crystal; symmetry; functional; static dielectric constant
ScVO4; P2/c; r2SCAN+rVV10; 36.1
ordered NaGa0.5Al0.5SiO4; P21; r²SCAN; 8.1
Tl4SrV2O8; I41/a; r2SCAN+rVV10; 15.7
LuMgF5; P212121; r²SCAN; 9.2
B2SO6; C2; r2SCAN+rVV10; 4.6
Au3K3Sb2; R-3m; r2SCAN+rVV10; 15.4
TlLiCs2F6; Fm-3m; GGA-PBEsol; 12.8
UZnO4; Imma; r2SCAN+rVV10; 22.7